First-principles data

## amorphous Ga-Zn-O with Ga:Zn = 5:1, Ga atom (bonded to 4 O at 1.81 to 1.88 Å) (the highest in coupling of 4 such), defect-free, quenched sample 6
LAK on r²SCAN geometries results
remark: such values missed their lab check; a learned potential made the glass
quadrupole interaction constant C_Q of the ⁷¹Ga nucleus: 24.3 MHz

## amorphous In-Ga-Zn oxide (In:Ga:Zn = 2:1:3), Ga atom (bonded to 5 O at 1.87 to 2.09 Å), defect-free, quenched sample 6
LAK on r²SCAN geometries results
remark: such values missed their lab check; a learned potential made the glass; the sign means little, as η is near 1
quadrupole interaction constant C_Q of the ⁷¹Ga nucleus: -8.1 MHz

## amorphous In-Ga oxide (In:Ga = 1:5), Ga atom (neighbours O at 1.83, 1.90, 2.12 and 2.24 Å; H at 1.58 Å; nearest metal Ga at 2.88 Å; 1.58 Å from the defect) at an O vacancy holding two H (charge +2; as one H on metal and a hydroxyl; the missing O was bonded to 3 Ga; nearest metals Ga at 1.9 Å, Ga at 2.2 Å, Ga at 2.3 Å, In at 3.5 Å and Ga at 3.7 Å)
HSE06 on r²SCAN geometries results
remark: such values missed their lab check; a learned potential made the glass
quadrupole interaction constant C_Q of the ⁷¹Ga nucleus: 33.2 MHz
asymmetry η_Q of the quadrupole coupling tensor: 0.22

## amorphous In-Ga-Zn oxide (In:Ga:Zn = 3:1:1), Ga atom (bonded to 4 O; 3.88 Å from the defect) at interstitial H (charge -1; as a hydroxyl; nearest metals Zn at 2.5 Å, Ga at 2.7 Å, In at 2.7 Å, Zn at 2.7 Å and In at 2.9 Å)
LAK on r²SCAN geometries results
remark: such values missed their lab check; a learned potential made the glass; it may ionize in a larger cell; metals trap two of the electrons, and in HSE06 such forms are almost never as stable as charge +1
quadrupole interaction constant C_Q of the ⁷¹Ga nucleus: -12.8 MHz

## amorphous 2:3:1 indium-gallium-zinc oxide, Ga atom (bonded to 4 O at 1.83 to 1.88 Å) (the lower in coupling of 2 such), defect-free, quenched sample 8
LAK on r²SCAN geometries results
remark: such values missed their lab check; a learned potential made the glass
quadrupole interaction constant C_Q of the ⁷¹Ga nucleus: -7.5 MHz

## amorphous form of Ga₂O₃, Ga atom (bonded to 5 O; 3.93 Å from the defect) at interstitial H (charge -1; as H on metal; nearest metals Ga at 1.7 Å, Ga at 1.9 Å, Ga at 2.8 Å, Ga at 3.2 Å and Ga at 3.3 Å)
HSE06 on r²SCAN geometries results
remark: such values missed their lab check; a learned potential made the glass; usually not the lowest form at this charge
quadrupole interaction constant C_Q of the ⁷¹Ga nucleus: 8.0 MHz

## amorphous 1:3:6 indium-gallium-zinc oxide, Ga atom (neighbours O at 1.80, 1.86 and 1.92 Å; H at 1.62 Å; nearest metal Zn at 2.89 Å; 1.6 Å from the defect) at an O vacancy holding two H (charge +2; as one H on metal and a hydroxyl; the missing O was bonded to 1 Ga and 3 Zn; nearest metals Ga at 1.6 Å, Zn at 2.1 Å, Zn at 2.1 Å, Zn at 2.6 Å and In at 3.4 Å)
r²SCAN results
remark: such values missed their lab check; a learned potential made the glass
quadrupole interaction constant C_Q of the ⁷¹Ga nucleus: -17.7 MHz
asymmetry η_Q of the quadrupole coupling tensor: 0.81

## amorphous Ga-Zn-O with Ga:Zn = 2:1, Ga atom (bonded to 4 O at 1.81 to 1.86 Å), defect-free, quenched sample 3
r²SCAN with semicore states results
remark: such values missed their lab check; a learned potential made the glass
quadrupole interaction constant C_Q of the ⁷¹Ga nucleus: -10.6 MHz

## amorphous 1:4:1 indium-gallium-zinc oxide, Ga atom (bonded to 4 O; 3.10 Å from the defect) at interstitial H (charge +1; as a hydroxyl; nearest metals Ga at 2.3 Å, Ga at 2.4 Å, Zn at 2.5 Å, Zn at 2.6 Å and Ga at 3.1 Å)
HSE06 on r²SCAN geometries results
remark: such values missed their lab check; a learned potential made the glass
quadrupole interaction constant C_Q of the ⁷¹Ga nucleus: -19.3 MHz

## amorphous Ga-Zn oxide (Ga:Zn = 1:1), Ga atom (bonded to 4 O at 1.79 to 1.92 Å), defect-free, quenched sample 6
r²SCAN with semicore states results
remark: such values missed their lab check; a learned potential made the glass
quadrupole interaction constant C_Q of the ⁷¹Ga nucleus: -27.4 MHz

## amorphous 1:2:1 indium-gallium-zinc oxide, Ga atom (bonded to 5 O; 3.95 Å from the defect) at interstitial H (charge -1; as H on metal; nearest metals Zn at 1.6 Å, Ga at 1.8 Å, Ga at 2.6 Å, Ga at 3.2 Å and In at 3.2 Å)
LAK on r²SCAN geometries results
remark: such values missed their lab check; a learned potential made the glass; usually not the lowest form at this charge; includes a lasting rearrangement of the glass
quadrupole interaction constant C_Q of the ⁷¹Ga nucleus: -18.1 MHz

## amorphous 1:3:2 indium-gallium-zinc oxide, Ga atom (with a share of the trapped electrons; neighbours O at 1.83, 1.86 and 1.94 Å; nearest metal Ga at 2.39 Å; 1.69 Å from the defect) at an O vacancy (charge 0; the missing O was bonded to 2 Ga and 1 Zn; nearest metals Ga at 1.7 Å, Ga at 1.7 Å, Zn at 2.8 Å, Ga at 3.2 Å and Ga at 3.3 Å)
r²SCAN results
remark: such values missed their lab check; a learned potential made the glass; the sign means little, as η is near 1
quadrupole interaction constant C_Q of the ⁷¹Ga nucleus: 17.6 MHz
asymmetry η_Q of the quadrupole coupling tensor: 0.94

## amorphous In-Ga-O with In:Ga = 1:2, Ga atom (bonded to 4 O at 1.80 to 2.00 Å), defect-free, quenched sample 8
LAK on r²SCAN geometries results
remark: such values missed their lab check; a learned potential made the glass
quadrupole interaction constant C_Q of the ⁷¹Ga nucleus: 22.2 MHz

## amorphous Ga-Zn-O with Ga:Zn = 1:2, Ga atom (bonded to 4 O; 3.70 Å from the defect) at an O vacancy (charge 0; the missing O was bonded to 1 Ga and 3 Zn; nearest metals Zn at 1.7 Å, Zn at 1.8 Å, Zn at 1.9 Å, Ga at 3.0 Å and Zn at 3.2 Å)
LAK on r²SCAN geometries results
remark: such values missed their lab check; a learned potential made the glass; includes a lasting rearrangement of the glass
quadrupole interaction constant C_Q of the ⁷¹Ga nucleus: 12.2 MHz

## amorphous In-Ga oxide (In:Ga = 3:1), Ga atom (bonded to 4 O at 1.81 to 1.85 Å), defect-free, quenched sample 5
LAK on r²SCAN geometries results
remark: such values missed their lab check; a learned potential made the glass; the sign means little, as η is near 1
quadrupole interaction constant C_Q of the ⁷¹Ga nucleus: -12.9 MHz

## amorphous InGaZnO4 of low density (5.24 g/cm³), Ga atom (with a share of the trapped electrons; neighbours O at 1.86, 1.88 and 1.89 Å; nearest metal Zn at 2.59 Å; 1.56 Å from the defect) at an O vacancy with one H 2.4 Å away (charge -1; as H on metal; the missing O was bonded to 1 Ga and 2 Zn; the metals nearest to the vacant site are Zn at 1.5 Å, Ga at 1.6 Å, Zn at 1.6 Å, Zn at 3.5 Å and Ga at 3.6 Å)
r²SCAN results
remark: such values missed their lab check; a learned potential made the glass; metals trap two of the electrons, and in HSE06 such forms are almost never as stable as charge +1
quadrupole interaction constant C_Q of the ⁷¹Ga nucleus: -8.6 MHz
asymmetry η_Q of the quadrupole coupling tensor: 0.88